Computed values

amorphous SiO2 with 4.1 OH per nm², Mo(C6H6)2 adsorbed on a full inhibitor layer of (dimethylamino)trimethylsilane (bound by SiMe3(NMe2) + H* → SiC3H9* + C2H7N; 2.8 per nm²), 1.45 nm² cell by transition-state theory on ωB97M-V//r²SCAN+rVV10 (remark: not checked against measurements; a structure isn't fully relaxed; one patch of a glass that a learned potential made; the slab has a lower form; with estimated vibrations) -> Arrhenius E_des for intact molecular desorption at 250 °C 0.61 eV, log10 k_des (k_des in s⁻¹) for desorption of the intact molecule at 150 °C 9.2, log10 k_des (k_des in s⁻¹) for desorption of the intact molecule at 250 °C 10.6, log10 k_des (k_des in s⁻¹) for desorption of the intact molecule at 350 °C 11.5
a-Si3N4 with 4.3 NH2/nm² and 4.3 NH/nm², bis(2,4-dimethylpentadienyl)ruthenium adsorbed on a full inhibitor layer of acetylacetone (enol) (bound by Hacac + NH2* → C5H7O2* + NH3; 3.4 per nm²), less one molecule per cell,, surface cell area 1.16 nm² by transition-state theory on rev-vdW-DF2//r²SCAN+rVV10 (remark: not checked against measurements; one patch of a glass that a learned potential made; the slab has a lower form; with estimated vibrations) -> Arrhenius E_des for intact molecular desorption at 250 °C 0.69 eV, log10 k_des (k_des in s⁻¹) for desorption of the intact molecule at 150 °C 10.7, log10 k_des (k_des in s⁻¹) for desorption of the intact molecule at 250 °C 12.3
bare W(110), bis(cyclopentadienyl)dihydridomolybdenum adsorbed on a full inhibitor layer of acetylacetone (enol) (bound by Hacac → C5H7O2* + ½ H2; 2.7 per nm²), less one molecule per cell,, 1.48 nm² cell by transition-state theory on optB88-vdW//r²SCAN+rVV10 (remark: not checked against measurements; with estimated vibrations) -> Arrhenius E_des for intact molecular desorption at 250 °C 2.03 eV, log10 k_des (k_des in s⁻¹) for desorption of the intact molecule at 150 °C -6.3, log10 k_des (k_des in s⁻¹) for desorption of the intact molecule at 250 °C -1.6, log10 k_des (k_des in s⁻¹) for desorption of the intact molecule at 350 °C 1.5
clean Ru(0001) surface, (cyclopentadienyl)trimethoxohafnium adsorbed on a full inhibitor layer of bis(dimethylamino)dimethylsilane (bound by SiMe2(NMe2)2 → SiC6H17N2* + ½ H2; 1.9 per nm²), less one molecule per cell,, surface cell area 1.57 nm² by transition-state theory on r²SCAN+rVV10 (remark: not checked against measurements; with estimated vibrations) -> Arrhenius E_des for intact molecular desorption at 250 °C 1.76 eV, log10(A_des / s⁻¹) for molecular desorption at 250 °C 23.1, log10 k_des (k_des in s⁻¹) for desorption of the intact molecule at 150 °C 2.0, log10 k_des (k_des in s⁻¹) for desorption of the intact molecule at 250 °C 6.1, log10 k_des (k_des in s⁻¹) for desorption of the intact molecule at 350 °C 8.8